Computed values

HfZrNb14 (Cmmm, No. 65); r²SCAN; mean Bader charge (Hf) 0.66 e; mean Bader charge (Zr) 0.82 e; mean Bader charge (Nb) -0.11 e
Nb4Ru7Ge6 (Im-3m, No. 229); r²SCAN; mean Bader charge (Nb) 1.38 e; mean Bader charge (Ru) -0.59 e; mean Bader charge (Ge) -0.23 e
Ca2NiSi (R3m, No. 160); r2SCAN+rVV10; mean Bader charge (Ca) 1.01 e; mean Bader charge (Ni) -1.11 e; mean Bader charge (Si) -0.92 e
Hf2Cu3Au (P4mm); r²SCAN; mean Bader charge (Hf) 1.52 e; mean Bader charge (Cu) -0.61 e; mean Bader charge (Au) -1.21 e
V7S12 (C2/m, No. 12); r2SCAN+rVV10; mean Bader charge (V) 1.46 e; mean Bader charge (S) -0.85 e
Li3TbSc2Se6 (C2/m, No. 12); r²SCAN; mean Bader charge (Li) 0.91 e; mean Bader charge (Tb) 1.87 e; mean Bader charge (Sc) 1.82 e; mean Bader charge (Se) -1.37 e
Cs3RbH4 (I4/mmm, No. 139); r2SCAN+rVV10; mean Bader charge (Cs) 0.76 e; mean Bader charge (Rb) 0.79 e; mean Bader charge (H) -0.76 e
Pd3Pt2Sn2 (C2/m, No. 12); r²SCAN; mean Bader charge (Pd) -0.20 e; mean Bader charge (Pt) -0.69 e; mean Bader charge (Sn) 1.00 e
Ca5P8 (C2/m); r²SCAN; mean Bader charge (Ca) 1.46 e; mean Bader charge (P) -0.91 e
LaCoIn2 (Cmcm, No. 63); r²SCAN; mean Bader charge (La) 1.14 e; mean Bader charge (Co) -0.68 e; mean Bader charge (In) -0.23 e
Tl3Mn2SnF9 (P-3m1); r2SCAN+U; mean Bader charge (Tl) 0.87 e; mean Bader charge (Mn) 1.64 e; mean Bader charge (Sn) 1.67 e; mean Bader charge (F) -0.84 e
K3Er2YS6 (C2/m, No. 12); r2SCAN+rVV10; mean Bader charge (K) 0.80 e; mean Bader charge (Er) 1.98 e; mean Bader charge (Y) 2.04 e; mean Bader charge (S) -1.40 e